Calculations on an O atom (bonded to 2 Si at 1.64 to 1.65 Å with an angle of 127°; 2.8 Å from the defect's centre; 1.9 Å into the amorphous SiO2 from the interface) at a Si dangling bond (backed by three Si) with added OH (charge 0; 0.1 Å into the Si from the interface) in a stack of SiO$_{2}$/Si(001) system with nitrogen incorporation with r2SCAN ΔSCF on HSE06 geometries (remark: atoms' shifts narrowly missed their lab check; one small model of the interface) yield an O 1s BE shift (reference: mean peak position inside the amorphous SiO$_{2}$, defect absent) of 0.13 eV. Calculations on an O atom (bonded to 1 Si at 1.64 Å and 2 Zr at 2.08 to 2.75 Å; 3.5 Å from the defect's centre; 0.9 Å into the amorphous SiO2 from the interface) at interstitial H (charge +1; 2.0 Å into the amorphous SiO2 from the interface) in a stack of a-ZrO$_{2}$ on a-SiO$_{2}$ with PBEsol ΔSCF on HSE06 geometries (remark: atoms' shifts narrowly missed their lab check; one small model of the interface) yield an O 1s core-level shift relative to the same atom in the defect-free structure of 0.21 eV, an initial-state contribution to the O 1s core-level shift relative to the same atom without the defect of 0.22 eV and a final-state relaxation contribution to the O 1s BE shift vs. the same atom with no defect of -0.01 eV. Calculations on an O atom (neighbours In at 2.10 Å (which has 5 O), In at 2.15 Å (3 O), In at 2.20 Å (6 O); 3.15 Å from the defect) at an O vacancy (charge 0; the missing O was bonded to 3 In; nearest metals In at 1.6 Å, In at 2.0 Å, In at 2.4 Å, Zn at 3.1 Å and In at 3.5 Å) in a-InZnO (In:Zn = 2:1) with r2SCAN ΔSCF (remark: not checked against measurements; a learned potential made the glass) yield an E$_{B}$(O 1s) − ⟨E$_{B}$(O 1s, defect-free film)⟩ of -0.18 eV. With LAK ΔSCF on r2SCAN geometries, we obtain for an O atom (neighbours Ga at 1.88 Å (which has 5 O), Ga at 1.90 Å (5 O), Ga at 1.97 Å (4 O); 2.43 Å from the defect) at interstitial H (charge -1; as H on metal; nearest metals Ga at 1.6 Å, Ga at 1.7 Å, Ga at 2.7 Å, Ga at 3.1 Å and Ga at 3.1 Å) in a-InGaO (In:Ga = 1:5) (remark: not checked against measurements; a learned potential made the glass; usually not the lowest form at this charge; without the cell's charged background, about 0.2 eV higher per unit of positive charge) an E$_{B}$(O 1s) − ⟨E$_{B}$(O 1s, defect-free film)⟩ of -0.01 eV. With LAK ΔSCF on r2SCAN geometries, we obtain for an O atom (of a hydroxyl; neighbours In at 2.09 Å (which has 5 O), In at 2.18 Å (5 O); H at 0.968 Å; 0.97 Å from the defect) at interstitial H (charge +1; as a hydroxyl; nearest metals In at 2.5 Å, In at 2.6 Å, Ga at 2.9 Å, In at 3.2 Å and In at 3.5 Å) in low-density amorphous InGaZnO$_{4}$ (5.53 g/cm³) (remark: a learned potential made the glass; without the cell's charged background, about 0.2 eV higher per unit of positive charge) an E$_{B}$(O 1s) − ⟨E$_{B}$(O 1s, defect-free film)⟩ of 1.85 eV. Calculations on an O atom (of a hydroxyl; neighbours Ga at 1.89 Å (which has 4 O), Zn at 2.09 Å (4 O), Zn at 2.45 Å (5 O); H at 0.990 Å; 0.99 Å from the defect) at interstitial H (charge -1; as a hydroxyl; nearest metals Ga at 2.2 Å, Ga at 2.2 Å, Zn at 2.4 Å, Ga at 2.9 Å and Ga at 3.1 Å) in a-GaZnO (Ga:Zn = 2:1) with HSE06 ΔSCF on r2SCAN geometries (remark: a learned potential made the glass; metals trap two of the electrons; without the cell's charged background, about 0.2 eV higher per unit of positive charge) yield an E$_{B}$(O 1s) − ⟨E$_{B}$(O 1s, defect-free film)⟩ of 0.87 eV. With PBEsol ΔSCF on r2SCAN+rVV10 geometries, we obtain for an O atom (in CH3O3S; bonded to S; one of 2 alike) of the adsorbed product of the step OH* + MeSO3H → O3SMe* + H2O on amorphous SiO$_{2}$ bearing 4.1 OH groups per square nanometer (surface concentration Γ = 0.69 nm⁻²) (remark: not checked against measurements; one small patch, and a learned potential made the glass; the surface is metastable, as it has a lower form; the product may have lower forms) an O 1s core-electron binding energy (CEBE) shift referenced to O attached to S in an isolated CH3SO3H molecule of -0.31 eV. With PBEsol ΔSCF on r2SCAN+rVV10 geometries, we obtain for an O atom (bonded to H and O, and to Hf of the surface; donating an H bond to F) of intact adsorbed H2O2 on fluorinated m-HfO$_{2}$(-111) at a coverage of 18.3 F atoms nm⁻² (surface concentration Γ = 0.76 nm⁻²) (remark: not checked against measurements; the surface is metastable, as it has a lower form; a bond of the surface opens; less sure, as electrons probably drifted into a level that the hole pulls down) an O 1s XPS chemical shift vs. O bonded to both H and O in the free H$_{2}$O$_{2}$ molecule of 0.49 eV. With r2SCAN ΔSCF on HSE06 geometries, we obtain for an O atom (bonded to 1 C at 1.45 Å and 1 Al at 1.76 Å with an angle of 138°; 2.4 Å from the defect's centre; 0.6 Å into the amorphous Al2O3 from the interface at the C face (000-1) of 4H-SiC) at an O vacancy (charge 0; 1.8 Å into the amorphous Al2O3 from the interface at the C face (000-1) of 4H-SiC) in a stack of Al$_{2}$O$_{3}$-covered 4H-SiC(0001) (remark: atoms' shifts narrowly missed their lab check; one small model of the interface) an O 1s core-level shift relative to the same atom in the defect-free structure of 0.20 eV. Calculations on an O atom (neighbours Ga at 1.84 Å (which has 4 O), Zn at 1.91 Å (4 O), Zn at 1.96 Å (4 O); 3.57 Å from the defect) at an O vacancy holding one H (charge -1; as H on metal; the missing O was bonded to 2 Ga and 1 Zn; nearest metals Ga at 1.7 Å, Zn at 1.9 Å, Ga at 2.5 Å, Zn at 3.2 Å and Ga at 3.3 Å) in amorphous In-Ga-Zn-O (In:Ga:Zn = 1:3:6) with LAK ΔSCF on r2SCAN geometries (remark: not checked against measurements; a learned potential made the glass; it may ionize in a larger cell; metals trap two of the electrons, and in HSE06 such forms are almost never as stable as charge +1; without the cell's charged background, about 0.2 eV higher per unit of positive charge) yield an E$_{B}$(O 1s) − ⟨E$_{B}$(O 1s, defect-free film)⟩ of -0.68 eV. Calculations on an O atom (neighbours Ga at 1.91 Å (which has 4 O), Zn at 1.96 Å (4 O), Zn at 2.11 Å (4 O), In at 2.20 Å (5 O); 2.18 Å from the defect) at an O vacancy (charge +2; the missing O was bonded to 3 Ga and 1 Zn; nearest metals Ga at 2.1 Å, Ga at 2.3 Å, Ga at 2.3 Å, Zn at 2.4 Å and Ga at 3.0 Å) in amorphous In-Ga-Zn-O (In:Ga:Zn = 1:3:2) with r2SCAN ΔSCF (remark: not checked against measurements; a learned potential made the glass; without the cell's charged background, about 0.2 eV higher per unit of positive charge) yield an E$_{B}$(O 1s) − ⟨E$_{B}$(O 1s, defect-free film)⟩ of 0.67 eV. With HSE06 ΔSCF, we obtain for an O atom (bonded to 2 Si at 1.65 Å with an angle of 134°; 1.5 Å from the defect's centre; 0.9 Å into the amorphous SiO2 from the interface at the Si face (0001) of 4H-SiC) at an O vacancy with added H (charge 0; spin moment 1 μB; 1.6 Å into the amorphous SiO2 from the interface at the Si face (0001) of 4H-SiC) in a stack of nitrided SiO$_{2}$ on the (0001) and (000-1) faces of 4H-SiC (remark: atoms' shifts narrowly missed their lab check; one small model of the interface; the mean of any spin-split line; a lower structure may be missing) an O 1s BE shift (reference: mean peak position inside the amorphous SiO$_{2}$, defect absent) of -0.74 eV.